First-principles data

cubic Cs2SiH6 (Fm-3m)
functional: HSE06+BSE
binding energy Eb of the lowest-energy direct exciton: 0.729 eV
n(589 nm) with excitonic effects: 1.894

tetragonal LiCu2VS4 (P-42m)
functional: DD-r2SCANH
calculated energy band gap: 2.52 eV

KYSe2 (R3m)
functional: TPSS
calculated energy band gap: 2.13 eV

monoclinic Sc2In3GaN6 (C2/m)
functional: DFT (r2SCAN)
lowest optical-branch frequency at the BZ center (negative for an imaginary mode): 94.04 cm-1